Simulation summary

Ru2RhCoAl4 [R3m], (11-20) surface, 10.4 Å film; SevenNet-0 (machine-learned potential); surface energy per unit area: 2.2 J/m^2
monoclinic Bi2Si2O7 [C2/m, #12], (110) slab, film 16.7 angstroms in thickness; SevenNet-0+D3(BJ) (machine-learned potential); surface energy per unit area: 0.8 J/m^2
tetragonal ordered Mg0.5Zn0.5O [P4/nmm, #129], (100) slab, film 4.5 angstroms in thickness; rigid-ion Morse (force field); surface energy per unit area: 2.0 J/m^2
Ti2TaFe [P4/mmm], (110) surface, 6.3 Å film; BEEF-vdW (remark: doubtful: it includes the strain energy of another functional's geometry); surface energy per unit area: 2.3 J/m^2
hexagonal ScCuGe [P-62m, #189], (10-10) slab, film 11.1 angstroms in thickness; PET-OMAD-S (machine-learned potential); surface energy per unit area: 1.8 J/m^2
trigonal NiAgCu2Al6 [P3m1, #156], (11-20) slab, film 8.3 angstroms in thickness; LDA (remark: doubtful: it includes the strain energy of another functional's geometry); surface energy per unit area: 1.4 J/m^2
tetragonal Au3InSb2 [I4/mmm, #139], (001) slab, film 8.6 angstroms in thickness; HSE06 (remark: doubtful: it includes the strain energy of another functional's geometry); surface energy per unit area: 0.2 J/m^2
tetragonal ScMn2Ga4 [I4/mmm, #139], (101) slab, film 7.9 angstroms in thickness; r2SCAN; surface energy per unit area: 1.1 J/m^2
hexagonal CaCuSn [P-62m, #189], (10-10) slab, film 19.1 angstroms in thickness; optB88-vdW (remark: doubtful: it includes the strain energy of another functional's geometry); surface energy per unit area: 1.1 J/m^2
tetragonal Y2ScAg [P4/mmm, #123], (110) slab, film 7.4 angstroms in thickness; PBEsol; surface energy per unit area: 1.0 J/m^2
monoclinic BaCaZn [C2/m, #12], (010) slab, film 8.9 angstroms in thickness; HSEsol (remark: doubtful: it includes the strain energy of another functional's geometry); surface energy per unit area: 0.5 J/m^2
orthorhombic PbSbO2I [Cmcm, #63], (100) slab, film 8.6 angstroms in thickness; HSE06; surface energy per unit area: 0.4 J/m^2
BaAuNiSn2 [P4/nmm], (100) surface, 4.7 Å film; PBEsol; surface energy per unit area: 0.7 J/m^2
Rh2NiGa3 [P4/mmm], (110) surface, 8.5 Å film; MACE-MPA-0 (machine-learned potential); surface energy per unit area: 1.1 J/m^2
PdNi4Cu4 [I4/mmm], (001) surface, 5.3 Å film; r2SCAN; surface energy per unit area: 2.1 J/m^2
trigonal V2PdAgS4 [P-3m1, #164], (11-20) slab, film 6.2 angstroms in thickness; PET-OMat-S (machine-learned potential); surface energy per unit area: 0.9 J/m^2
CsCNSe [Pnma], (100) surface, 4.0 Å film; r2SCAN; surface energy per unit area: 0.1 J/m^2
tetragonal Hf5In3 [P4/mmm, #123], (110) slab, film 8.7 angstroms in thickness; PBEsol; surface energy per unit area: 1.7 J/m^2
tetragonal SrPdTe [I41md, #109], (110) slab, film 18.8 angstroms in thickness; SCAN+rVV10 (remark: doubtful: it includes the strain energy of another functional's geometry); surface energy per unit area: 0.7 J/m^2
trigonal RbPbTlBr6 [P312, #149], (11-20) slab, film 7.5 angstroms in thickness; PBEsol+D3(BJ) (remark: doubtful: it includes the strain energy of another functional's geometry); surface energy per unit area: 0.2 J/m^2
monoclinic AuAlS2 [C2/c, #15], (001) slab, film 11.7 angstroms in thickness; PBEsol; surface energy per unit area: 0.4 J/m^2
tetragonal MgS [P42/mnm, #136], (001) slab, film 10.2 angstroms in thickness; PBEsol; surface energy per unit area: 0.7 J/m^2
hexagonal YPdZn [P-62m, #189], (10-10) slab, film 12.5 angstroms in thickness; PBEsol; surface energy per unit area: 1.5 J/m^2
Nb2MoCo [P4/mmm], (110) surface, 4.5 Å film; PBEsol; surface energy per unit area: 2.4 J/m^2
orthorhombic Fe3N2 [Pnma, #62], (100) slab, film 5.7 angstroms in thickness; r2SCAN (remark: doubtful); surface energy per unit area: 1.4 J/m^2
monoclinic La8Al2Ge [C2/m, #12], (010) slab, film 7.8 angstroms in thickness; r2SCAN+SOC (remark: doubtful: it includes the strain energy of another functional's geometry); surface energy per unit area: 0.8 J/m^2
trigonal TiSi2C3 [P3m1, #156], (11-20) slab, film 6.3 angstroms in thickness; vdW-DF3-opt1 (remark: doubtful: it includes the strain energy of another functional's geometry); surface energy per unit area: 2.5 J/m^2
hexagonal La3FeGa3Ge2 [P-62m, #189], (10-10) slab, film 6.2 angstroms in thickness; r2SCAN+rVV10; surface energy per unit area: 1.2 J/m^2
CaMg2S3 [Immm], (010) surface, 10.8 Å film; r2SCAN; surface energy per unit area: 0.4 J/m^2
hexagonal VNiGa [P-6m2, #187], (11-20) slab, film 8.1 angstroms in thickness; HSE06 (remark: doubtful: it includes the strain energy of another functional's geometry); surface energy per unit area: 2.2 J/m^2
monoclinic Sr3NiAu [C2/m, #12], (110) slab, film 12.0 angstroms in thickness; BEEF-vdW (remark: doubtful: it includes the strain energy of another functional's geometry); surface energy per unit area: 0.6 J/m^2
orthorhombic Sc3Si [Pnma, #62], (001) slab, film 8.4 angstroms in thickness; HSE06 (remark: doubtful: it includes the strain energy of another functional's geometry); surface energy per unit area: 1.5 J/m^2